* Ba$_2$GeO$_4$ (dibarium germanate) [I4/mmm]: HSE06 theoretical lowest direct band-gap energy E$_{dir}$ 4.623 eV
* Al3B3As4Sb2 [P3m1], +0.75% biaxial strain in the (0001) plane: GGA-PBEsol lowest ω$_{opt}$(Γ) (< 0 if imaginary) 39.01 1/cm
* Y$_3$CuZn$_2$Al$_3$ [P-62m]: PET-OMAD-S (machine-learned potential) elastic stiffness constant C$_{44}$ 67.51 GPa, Poisson's ratio from the Hill-averaged bulk and shear moduli 0.240, v$_L$ (polycrystal) 5.124 km/s, transverse sound velocity v$_t$ of the polycrystalline aggregate 2.996 km/s, elastic Debye temperature θ$_D$ 369.2 K
* Cd6S5Se [C222]: r²SCAN lowest ω$_{opt}$(Γ) (< 0 if imaginary) 46.43 1/cm, Tr(κ$_L$)/3 at 300 K 9.250 W m-1 K-1, κ$_l$,avg (300 K, no isotope scattering) 9.527 W m-1 K-1